DFT results

Fe3Ir2Ga in Immm, #71
functional: r2SCAN meta-GGA
theoretical density: 13.14 g/cm3
decomposition energy (negative if stable): 9 meV/atom
cohesive energy: 5.45 eV/atom
DOS at the Fermi level: 0.41 per eV per atom

γ-Ca2SiO4 in Pnma, #62
functional: r2SCAN meta-GGA
theoretical density: 2.98 g/cm3
cohesive energy: 6.21 eV/atom
expt.: density 2.97 g/cm³ (γ (olivine structure), 293 K)

Ba2In2B3N3 in P321, #150
functional: r2SCAN meta-GGA
theoretical density: 4.77 g/cm3
decomposition energy (negative if stable): 190 meV/atom
cohesive energy: 5.05 eV/atom
DOS at the Fermi level: 0.38 per eV per atom

AcPaHf2N4 in R-3m, #166
functional: r2SCAN meta-GGA
theoretical density: 12.78 g/cm3
decomposition energy (negative if stable): 76 meV/atom
cohesive energy: 6.91 eV/atom
DOS at the Fermi level: 0.46 per eV per atom

MgC2O4 in P2_1/c, #14
functional: r2SCAN meta-GGA
theoretical density: 2.65 g/cm3
decomposition energy (negative if stable): 95 meV/atom
cohesive energy: 5.80 eV/atom

Ag4Ru4O13 in F-43m
functional: r2SCAN meta-GGA
theoretical density: 6.71 g/cm3
decomposition energy (negative if stable): 62 meV/atom
cohesive energy: 4.21 eV/atom
DOS at the Fermi level: 0.21 per eV per atom

La3BeSb5 in P6_3/mcm, #193, NSP calculation
functional: r²SCAN+rVV10
theoretical density: 7.00 g/cm3
cohesive energy: 4.21 eV/atom
DOS at the Fermi level: 0.57 per eV per atom

CaNi8Al10 in P4/mmm, #123, NSP calculation
functional: r2SCAN meta-GGA
theoretical density: 4.79 g/cm3
cohesive energy: 4.49 eV/atom
DOS at the Fermi level: 0.458 per eV per atom

ReMn7Co16Si8 in Fm-3m, #225
functional: r2SCAN meta-GGA
theoretical density: 8.16 g/cm3
decomposition energy (negative if stable): 19 meV/atom
cohesive energy: 4.89 eV/atom
DOS at the Fermi level: 0.33 per eV per atom

Ti5Pt2C4 in R-3m
functional: r2SCAN meta-GGA
theoretical density: 8.68 g/cm3
cohesive energy: 6.81 eV/atom
DOS at the Fermi level: 0.27 per eV per atom

NaZnAs in P4/nmm
functional: r²SCAN+rVV10
theoretical density: 4.55 g/cm3
decomposition energy (negative if stable): -105 meV/atom
cohesive energy: 2.49 eV/atom

MgIr3O6 in P21
functional: r2SCAN meta-GGA
theoretical density: 11.20 g/cm3
decomposition energy (negative if stable): 225 meV/atom
cohesive energy: 5.09 eV/atom

TiTa3Pt8 in Amm2, #38
functional: r2SCAN meta-GGA
theoretical density: 18.66 g/cm3
decomposition energy (negative if stable): 0 meV/atom
cohesive energy: 7.03 eV/atom
DOS at the Fermi level: 0.30 per eV per atom

GdAg8Hg15ZnB7Se32 in P1, #1
functional: r²SCAN+rVV10
theoretical density: 7.31 g/cm3
decomposition energy (negative if stable): 67 meV/atom
cohesive energy: 2.95 eV/atom

Ca4LaRu2ICl in I4/mcm, #140
functional: DFT (PBEsol)
theoretical density: 4.67 g/cm3
decomposition energy (negative if stable): 107 meV/atom
DOS at the Fermi level: 0.57 per eV per atom

Li3Zr2Ir4Te12 in Pm
functional: r²SCAN+rVV10
theoretical density: 8.07 g/cm3
decomposition energy (negative if stable): 43 meV/atom
cohesive energy: 4.36 eV/atom
DOS at the Fermi level: 0.28 per eV per atom

TaIrGe in F-43m
functional: BEEF-vdW
theoretical density: 13.50 g/cm3
decomposition energy (negative if stable): -91 meV/atom

Sc37Si30S7 in C2/m, #12
functional: r2SCAN meta-GGA
theoretical density: 3.24 g/cm3
decomposition energy (negative if stable): 55 meV/atom
cohesive energy: 5.24 eV/atom
DOS at the Fermi level: 0.49 per eV per atom

Ca7PbO8 in Fm-3m
functional: r2SCAN meta-GGA
theoretical density: 4.46 g/cm3
decomposition energy (negative if stable): 47 meV/atom
cohesive energy: 5.43 eV/atom

Ti5W4Al2B4C5 in P6_3/mmc, #194
functional: r2SCAN meta-GGA
theoretical density: 8.66 g/cm3
decomposition energy (negative if stable): 33 meV/atom
cohesive energy: 6.94 eV/atom
DOS at the Fermi level: 0.36 per eV per atom

Zr3N4 in P63/m
functional: r2SCAN meta-GGA
theoretical density: 5.21 g/cm3
decomposition energy (negative if stable): 128 meV/atom
cohesive energy: 6.85 eV/atom
expt.: Zr3N4 (phase not stated): density 5.9 g/cm³

Pt2Ge in I4/mmm, #139
functional: r2SCAN meta-GGA
theoretical density: 15.41 g/cm3
decomposition energy (negative if stable): -34 meV/atom
cohesive energy: 5.49 eV/atom
DOS at the Fermi level: 0.25 per eV per atom

Cs2Cd6S7 in P-42_1m, #113
functional: r²SCAN+rVV10
theoretical density: 4.80 g/cm3
cohesive energy: 3.01 eV/atom

AuIn in P6_3/mmc, #194
functional: r2SCAN meta-GGA
theoretical density: 11.59 g/cm3
decomposition energy (negative if stable): -20 meV/atom
cohesive energy: 3.19 eV/atom
DOS at the Fermi level: 0.41 per eV per atom

Li2Sr2Mg2SiTe3 in P-3m1
functional: r2SCAN meta-GGA
theoretical density: 3.82 g/cm3
decomposition energy (negative if stable): 26 meV/atom
cohesive energy: 3.37 eV/atom

CdZnBe2Te4 in I-4, #82
functional: r²SCAN+rVV10
theoretical density: 5.53 g/cm3
decomposition energy (negative if stable): 19 meV/atom
cohesive energy: 3.06 eV/atom

Ta3Al2C in P4_132, #213
functional: r2SCAN meta-GGA
theoretical density: 11.50 g/cm3
decomposition energy (negative if stable): -3 meV/atom
cohesive energy: 6.97 eV/atom
DOS at the Fermi level: 0.28 per eV per atom

C14 ZrAl2 in P6_3/mmc, #194
functional: r2SCAN meta-GGA
theoretical density: 4.57 g/cm3
decomposition energy (negative if stable): -53 meV/atom
DOS at the Fermi level: 0.32 per eV per atom
expt.: density 4.56 g/cm³ (C14, MgZn2 type Laves phase, calculated from X-ray cell)

Zr33PdAu11C30 in P31m, #157
functional: r2SCAN meta-GGA
theoretical density: 8.67 g/cm3
cohesive energy: 6.96 eV/atom
DOS at the Fermi level: 0.30 per eV per atom

SrLaAlGeO6 in R3
functional: r2SCAN meta-GGA
theoretical density: 6.39 g/cm3
decomposition energy (negative if stable): 26 meV/atom
cohesive energy: 6.05 eV/atom

V4Cd2C3 in R-3m, #166, NSP calculation
functional: r2SCAN meta-GGA
theoretical density: 7.17 g/cm3
cohesive energy: 5.28 eV/atom
DOS at the Fermi level: 0.55 per eV per atom

Li2ScZrPd2 in P4mm, #99
functional: r2SCAN meta-GGA
theoretical density: 5.68 g/cm3
cohesive energy: 3.96 eV/atom
DOS at the Fermi level: 0.431 per eV per atom